First-principles data

gas-phase reaction Ru(C2H5)Cp(CO) + SiF(OH)(OSiH3)2 → RuH(OSiF(OSiH3)2)(C2H5)Cp(CO), second reactant: a molecular model of a silanol beside a fluoride; surface modeled: silica; ωB97M-V//ωB97X-D3(BJ); Eckart tunneling factor at the highest transition state (100 °C) 2.5; Eckart tunneling factor at the highest transition state (200 °C) 1.7; Eckart tunneling factor at the highest transition state (300 °C) 1.5; Eckart tunneling factor at the highest transition state (400 °C) 1.3
gas-phase conversion of SiCl(CH3)3 to CH3SiCl(CH3)SiH3 via silylation by Si2H6 with release of SiH3CH3; ωB97M-V//ωB97X-D3(BJ); Eckart tunneling factor at the highest transition state (100 °C) 1.1; Eckart tunneling factor at the highest transition state (200 °C) 1; Eckart tunneling factor at the highest transition state (300 °C) 1; Eckart tunneling factor at the highest transition state (400 °C) 1